DFT results

Within DFT-PBEsol, MgZn3Se2STe (Pm) is found to have a formation energy of -0.8 eV/atom.